First-principles data

Formula & Space group & Functional & Result \\
\hline
Sr3PoSe2 & P-3m1, trigonal & r2SCAN shifted to the HSE06 gap + spin-orbit coupling & ordinary refractive index at 589 nm 2.60; refractive index n in the crystallographic c direction at λ = 589 nm 2.57 \\
ThSe3 & P21/m & r2SCAN+rVV10 shifted to the HSE06 gap & index of refraction at 589 nm for light polarized perpendicular to the ab-plane 2.58; refractive index along the b axis at 589 nm 2.72; n (E ∥ a, λ = 589 nm) 3.06 \\